cubic CaY$_{7}$ (Fm$\bar{3}$m) by r²SCAN -> rigidity modulus 23.7 GPa, Young's modulus of elasticity 58.5 GPa, Poisson's ratio ν 0.23, crystal density 3.96 g/cm3, K 36.3 GPa, A$_{U}$ 1.4
monoclinic Mn$_{3}$Ga$_{2}$O$_{8}$ (C2/m) by r2SCAN+U -> rigidity modulus 64.6 GPa, Young's modulus of elasticity 165 GPa, Poisson's ratio ν 0.28, crystal density 5.08 g/cm3, K 114 GPa, A$_{U}$ 1.5
Ba2Rh3Sn (R-3m) by r²SCAN -> rigidity modulus 34.3 GPa, Young's modulus of elasticity 91.0 GPa, Poisson's ratio ν 0.33, crystal density 8.80 g/cm3, K 85.4 GPa, A$_{U}$ 0.53
cubic V$_{15}$Rh (Pm$\bar{3}$m) by r²SCAN -> rigidity modulus 49.3 GPa, Young's modulus of elasticity 136 GPa, Poisson's ratio ν 0.38, crystal density 6.78 g/cm3, K 183 GPa, A$_{U}$ 0.77
Sr2In2Bi2As (C2/m) by r2SCAN+rVV10 -> rigidity modulus 17.7 GPa, Young's modulus of elasticity 45.7 GPa, Poisson's ratio ν 0.29, crystal density 6.80 g/cm3, K 36.6 GPa, A$_{U}$ 1.8
Ba3V2O3S4 (P63) by r²SCAN -> rigidity modulus 19.7 GPa, Young's modulus of elasticity 52.2 GPa, Poisson's ratio ν 0.32, crystal density 4.27 g/cm3, K 49.3 GPa, A$_{U}$ 0.40
rhombohedral Y$_{2}$Ir$_{3}$Zn (R$\bar{3}$m) by r²SCAN -> rigidity modulus 62.9 GPa, Young's modulus of elasticity 168 GPa, Poisson's ratio ν 0.34, crystal density 12.8 g/cm3, K 173 GPa, A$_{U}$ 0.66
cubic Sc$_{2}$CuAu (Fm$\bar{3}$m) by r²SCAN -> rigidity modulus 43.6 GPa, Young's modulus of elasticity 115 GPa, Poisson's ratio ν 0.32, crystal density 7.97 g/cm3, K 108 GPa, A$_{U}$ 0.41
triclinic BaMgZn$_{2}$F$_{8}$ (P$\bar{1}$) by r²SCAN -> rigidity modulus 25.0 GPa, Young's modulus of elasticity 65.2 GPa, Poisson's ratio ν 0.30, crystal density 4.36 g/cm3, K 49.7 GPa, A$_{U}$ 1.4
Hf3ZrGa2 (Fmm2) by r²SCAN -> rigidity modulus 69.6 GPa, Young's modulus of elasticity 175 GPa, Poisson's ratio ν 0.26, crystal density 10.7 g/cm3, K 122 GPa, A$_{U}$ 0.33
NiZnAs (F-43m) by r²SCAN -> rigidity modulus 31.5 GPa, Young's modulus of elasticity 86.6 GPa, Poisson's ratio ν 0.37, crystal density 7.47 g/cm3, K 115 GPa, A$_{U}$ 0.11
NiSbSe4 (P2/m) by r2SCAN+rVV10 -> rigidity modulus 21.6 GPa, Young's modulus of elasticity 54.9 GPa, Poisson's ratio ν 0.27, crystal density 6.01 g/cm3, K 32.7 GPa, A$_{U}$ 2.9
rhombohedral Ta$_{2}$GeC (R3m) by r²SCAN -> rigidity modulus 115 GPa, Young's modulus of elasticity 296 GPa, Poisson's ratio ν 0.28, crystal density 13.2 g/cm3, K 228 GPa, A$_{U}$ 0.86
hexagonal Ba$_{2}$Zn$_{6}$Si$_{3}$ (P$\bar{6}$2m) by r²SCAN -> rigidity modulus 35.1 GPa, Young's modulus of elasticity 87.7 GPa, Poisson's ratio ν 0.25, crystal density 5.46 g/cm3, K 58.1 GPa, A$_{U}$ 0.32
cubic Au$_{2}$HfAl (Fm$\bar{3}$m) by r²SCAN -> rigidity modulus 23.0 GPa, Young's modulus of elasticity 65.8 GPa, Poisson's ratio ν 0.43, crystal density 14 g/cm3, K 158 GPa, A$_{U}$ 4.0
ZrTiAs2 (P63mc) by r²SCAN -> rigidity modulus 75.4 GPa, Young's modulus of elasticity 188 GPa, Poisson's ratio ν 0.25, crystal density 6.35 g/cm3, K 125 GPa, A$_{U}$ 0.67